Simulation summary

## tungsten monocarbide (WC) (P6̄m2, hexagonal), bound Br–vacancy pair, with the vacancy on the C site,
r2SCAN results
remark: not checked against measurements; the small cell strains the interstitial, raising its energy
log10 of the vacancy-to-host-atom ratio at which half of the bromine is trapped at 100 °C: -101.7
log10 of the vacancy-to-host-atom ratio at which half of the bromine is trapped at 400 °C: -56.1
log10 of the vacancy-to-host-atom ratio at which half of the bromine is trapped at 800 °C: -34.9

## a-Ga-Zn-O (cation ratio Ga:Zn = 1:1), Ga atom (bonded to 4 O; to 5 O without the defect; 2.31 Å from the defect) at an O vacancy with one H 2.2 Å away (charge -1; as H on metal; the missing O was bonded to 1 Ga and 3 Zn; the metals nearest to the vacant site are Zn at 1.5 Å, Zn at 1.9 Å, Zn at 2.1 Å, Ga at 2.3 Å and Ga at 3.4 Å)
r2SCAN results
remark: such values missed their lab check; a learned potential made the glass; the structure isn't a minimum in HSE06; metals trap two of the electrons
⁷¹Ga quadrupolar coupling constant C_Q: 29.8 MHz
EFG tensor asymmetry: 0.12

## Aurivillius-phase strontium bismuth tantalum oxide (Cmc2₁, orthorhombic), O-site B, 8b site, 1 Ta neighbours, mean distance 1.89 Å, μi = μi(elemental phase)
rev-vdW-DF2 with HSE06 band edges results
remark: an unsure finite-size correction; a lower state may be missing; not checked against measurements
defect formation energy with EF halfway between the VBM and CBM: -1.74 eV
stable charge state q at midgap EF: 5 e

## a-Ga-Zn-O (cation ratio Ga:Zn = 1:5), Zn atom (bonded to 3 O and 1 H; to 4 O without the defect; 1.81 Å from the defect) at an O vacancy holding two H (charge 0; as two H on metals; the missing O was bonded to 2 Ga and 1 Zn; nearest metals Ga at 1.8 Å, Zn at 2.0 Å, Ga at 2.8 Å, Zn at 3.2 Å and Zn at 3.3 Å)
HSE06 on r2SCAN geometries results
remark: such values missed their lab check; a learned potential made the glass; includes a lasting rearrangement of the glass
C_Q(⁶⁷Zn): 22.2 MHz